DFT results

DFT-r2SCAN predicts that PdPt2Si4 (R-3m, rhombohedral) has an E_form of -0.48 eV per atom.

r²SCAN50 gives KAg2PCl6 (R3, rhombohedral) (+3% equibiaxial strain in (0001), other strain components zero) a calculated Eg of 6.81 eV.

SevenNet-0 (machine-learned potential) gives BaCdSbF (P4/nmm, tetragonal) a lowest ω_opt(Γ) (< 0 if imaginary) of 37.80 1/cm.

CHGNet 0.3.0 (machine-learned potential) predicts that orthorhombic perovskite KNbO3 (+1.5% [001]/[100] shear strain) has a strain-induced change in total energy of 0.562 meV atom⁻¹ and a τ_shear of 0.874 GPa.

DFT-PBEsol predicts that PtFeP2 (P2_1/m, monoclinic) has a DOS near EF (about ±0.2 eV) of 0.553 states/eV per atom, a spin polarization ratio near the Fermi energy of 6.37 % and a highest spin moment of any atom of 0.107 μB.

PET-OMat-S (machine-learned potential) predicts that Ta3VRh2 (Fmm2, orthorhombic) has a mean atomic volume of 16.6 Å³ per atom.

DFT-PBEsol gives Ca2CdO3 (P-3m1, trigonal) a directionally averaged hole effective mass (harmonic mean) of 0.793 m0, a Voigt–Reuss–Hill shear modulus of 63.01 GPa, a modulus of elasticity (Hill average) of 161.7 GPa, an elastic stiffness coefficient c11 of 217.7 GPa and an elastic stiffness coefficient c12 of 82.06 GPa.

LAK gives YNaGe2S4 (P2/m, monoclinic) (remark: doubtful: it includes the strain energy of another functional's geometry) an E_form of -1.05 eV per atom.